Q: What does PBE+D3(BJ) give for a sheet of WAsBr (Pm) (2 layers)?
A: The mean nearest-neighbour (NN) spacing is 2.595 Å, the out-of-plane distance between the outermost atoms is 10.20 Å and the mean interlayer distance is 6.267 Å.